First-principles data

Calculations on Be₄SO₃ in Amm2, #38 (-1% biaxial strain in the (001) plane) with DFT-r2SCAN yield a longest distance from Be to its first shell of neighbours of 1.782 Å and a strain normal to the (001) plane of 0.541 %. Calculations on BeZn3S2Se2 in Cmm2 (+1% biaxial strain in the (001) plane) with DFT-r2SCAN yield a longest distance from Be to its first shell of neighbours of 2.268 Å and a strain normal to the (001) plane of -1.098 %. With DFT-r2SCAN, we obtain for orthorhombic BeSiN₂ in Pna2₁, #33 (at 2.5 GPa) a longest distance from Be to its first shell of neighbours of 1.772 Å and a change in volume of -1.034 %. Calculations on BeHg₃S₂Se₂ in Fmm2, #42 (-1% biaxial strain in the (001) plane) with DFT-HSE06 yield a longest distance from Be to its first shell of neighbours of 2.267 Å and a strain normal to the (001) plane of 1.269 %.